According to ωB97X-D3(BJ), the saddle point for the gas-phase W(OH)₂F₄ + H₂O → W(OH)₃F₃ + HF protonolysis reaction (singlet path) has a forming H–F bond length of 1.08 Å and a MBO of the forming H–F bond of 0.59.